At the r2SCAN+D3(BJ) level, monoclinic S2 Se2 V5 [C2/m] shows a density of states within about 0.2 eV of the Fermi level of 0.645 states/eV per atom.
At the r2SCAN level, Sb substituting for Pb (site 7 of 7) in Pb7S4Se3 [Cm] (1 in 21) shows a substitution energy of 1.73 eV.